Simulation summary

| Formula | Space group | Case | Functional | Néel temperature from energy mapping [K] |
|---|---|---|---|---|
| Mg3MnTe4 | P-4m2 | transition: Néel | r2SCAN fit to orders, Monte Carlo | 71 |